Mo adatom on bare TiC(100) / r2SCAN+rVV10 (remark: this method missed its lab check on barriers) / adatom migration barrier for hopping in the most favorable direction: 1.039 eV
α-quartz SiO2(0001) with 9.7 geminal silanols per nm², etch step (*O)2SiF2 + CH3F(g) → (*O)SiF3 + *OCH3 (CH3F breaking the Si-O back bond), 1.44 nm² cell / HSE06-D3(BJ)//r2SCAN+rVV10 / calculated band gap of the thin slab before the reaction step, including surface states: 7.41 eV / E_HOMO − E_vac of the slab before reaction: -9.11 eV / slab LUMO energy vs. vacuum before the reaction step: -1.70 eV / calculated gap between the highest occupied and lowest unoccupied levels of the thin slab with adsorbed products, including surface states: 7.21 eV
zinc oxide, zinc-vacancy-assisted migration of zinc-site gallium, path: the lowest for long-range travel within one plane, charge -1 / DFT-r2SCAN (remark: a rival form or path lies close; not checked against measurements) / migration volume (positive if pressure raises the barrier): -5.9 Å³ / dE_m/dε for in-plane biaxial strain, (001) plane (ε > 0 in tension): 101 meV/% / lower limit over orientations of the slope of hopping barrier versus tensile strain, uniaxial loading along [100]: -7 meV/% / upper limit over orientations of the slope of hopping barrier versus tensile strain, uniaxial loading along [100]: 89 meV/%
Σ21 (111) twist grain boundary in fluorite CoSi2 / r2SCAN + Landauer transport (remark: this method missed its lab check on pure metals' clean boundaries) / AR: 1.87 fΩ m² / 1 − T̄ (T̄ = mean electron transmission probability): 60.6 % / area-normalised Landauer conductance, G/A: 0.3250 ×10¹⁵ S/m²
Mo(110) with half a monolayer of O adsorbed at three-fold hollows in a (2×1) pattern, C atom (bonded to H, N and 2 C; one of 2 alike) of intact adsorbed SiH3(NiPr2), coverage 0.89 per nm² / r2SCAN ΔSCF on r2SCAN+rVV10 geometries (remark: its lab check passed, but had no case like this; at best metastable, as a reacted form is lower; the hole is probably overscreened in this small cell) / Fermi-referenced C 1s XPS binding energy calibrated to a single measured peak: 286.03 eV
Sb/1T-PtSe2 monolayer with one upper-face Se monovacancy (one Sb atom, no substrate) / r2SCAN+rVV10 (remark: not checked against measurements; may not be converged) / top-to-bottom penetration barrier (Eb) from the as-landed adsorbed state: 3.40 eV / bottom-to-top penetration barrier (Eb) from the as-landed adsorbed state: 1.23 eV
TiF4 on (131)-oriented C54 TiSi2 with a mixed Si/Ti terminating layer (crystal axes chosen so that a < b < c) / detailed balance with unit sticking on rev-vdW-DF2 (remark: this method missed its lab check on binding energies; some starts fell apart, so it may be short-lived) / log10(k_des/s⁻¹) at 200 °C: -10.0 / log10(k_des/s⁻¹) at 300 °C: -5.4 / log10(k_des/s⁻¹) at 400 °C: -2.2
HZO (Pc), defect pair of substitutional fluorine on the oxygen site and substitutional aluminum on the hafnium site (F_{O}–Al_{Hf}), an ordered alloy, in its lowest form at each charge / DFT-HSE06 (remark: the supercell may bias an open shell's anisotropy; a charge isn't stable at this strain; not checked against measurements) / defect level E(0/-1) − Ev, (001) biaxial strain of -2%: 5.509 eV
second intermediate in the aqueous cleavage of the Si-O bond of Si(NH2)(OH)2-OSiH3 (a cluster model of silicon oxynitride) by acid hydrolysis with H3O⁺, 3 further explicit waters, etchant at 1 mol/L, associative path; at this point: adduct / ωB97M-V/SMD//B3LYP-D4 / WBI(Si–O_leaving): 0.68 / charge of the central Si in Knizia's intrinsic atomic orbital scheme: 1.87 e / IAO charge on the leaving O: -1.02 e
perovskite SrTiO3 with 5 Sr replaced by Ca in a supercell of 8 formula units, one quasi-random cell, stress-free, space group Pm, pseudocubic axes a ≤ b ≤ c, single domain at 0 K and fixed strain / r2SCAN+rVV10 with PBEsol's Born charges and ε∞ (remark: this method missed its lab check; the perovskite cell's tilts and polarity may come from its cation order; the cell is polar, so this may be a frozen ferroelectric's response; omits the quantum motion that keeps real SrTiO3 non-polar) / smallest principal static dielectric constant εs,min: 116 / intermediate principal static dielectric constant: 174 / highest principal value of the static permittivity tensor: 338
amorphous InGaZnO4 (a-InGaZnO4), In atom (bonded to 5 O; 3.83 Å from the defect) at interstitial H (charge +1; as a hydroxyl; nearest metals In at 2.4 Å, In at 2.6 Å, Ga at 2.9 Å, In at 3.0 Å and Ga at 3.1 Å) / LAK on r2SCAN geometries (remark: such values missed their lab check, which had only other elements; a learned potential made the glass) / ¹¹⁵In nuclear quadrupole coupling constant (C_Q): 187 MHz
O vacancy with 2 added H atoms near the amorphous SiO2/amorphous InGaZnO4 interface, 0.8 Å into the amorphous InGaZnO4 from interface 1 / DFT-HSE06 (remark: one site in one model; a lower structure may be missing; the passivant doesn't stay bonded at the defect; includes a wider rearrangement of the stack; an unsure charge correction; its depth differs with its charge; not checked against measurements) / E_bind(2 H) referenced to free atoms, positive for binding, at EF = EV of a-InGaZnO4: 11.30 eV / binding energy of 2 H relative to free atoms (positive = bound), with the Fermi level at midgap of amorphous InGaZnO4: 8.68 eV / −ΔE for the capture of 2 free H atoms, EF at the CBM of a-InGaZnO4: 6.05 eV
isolated Cu adatom on Ru(0001) whose top layer contains Pt at a fraction of 1/4 / r2SCAN+rVV10 (remark: not checked against measurements; the program warned about an electronic state; the added element's arrangement is assumed) / adatom migration barrier for hopping in the most favorable direction: 0.190 eV
H_i defect in amorphous Ga-Zn oxide, cation ratio Ga:Zn = 1:5, charge +1, as a hydroxyl whose O is bonded to Ga at 1.89 Å, Zn at 1.96 Å, with the next O 1.86 Å from H / DFT-r2SCAN (remark: a learned potential made the glass; this method's wavenumbers just missed their lab check) / harmonic O–H stretch wavenumber: 3302 cm-1 / O-H bond length: 0.988 Å / net Bader charge of H: 0.61 e
gas-phase ion-pair formation e⁻ + Ru(cod)(CO)3 → Ru(CO)3⁻ + cod⁺ + e⁻, cod: 1,5-cyclooctadiene / PBE0-D3(BJ)//ωB97X-D3(BJ) (remark: not checked against measurements) / thermochemical reaction threshold ΔE(0 K): 9.02 eV
gas-phase reaction PH2(NEt2) → PH2(NHEt) + C2H4 / CCSD(T)//PBE0-D3(BJ) (remark: not checked against measurements) / reaction enthalpy at 298 K: 70.4 kJ mol⁻¹